Calculations on Ca2PdPt (space group Fm-3m) with r2SCAN meta-GGA (remark: metallic, and in good metals electrons carry most of the heat) yield a κ_el at 300 K from the Wiedemann–Franz relation of 80 W/(m·K), a Pugh's ratio B/G of 2.70, a longitudinal sound velocity of 3.76 km s⁻¹, a transverse sound velocity of 1.87 km s⁻¹, a Debye velocity of 2.10 km s⁻¹, a Debye temp. of 227 K and a glass limit of κ_lat of 0.55 W/(m·K).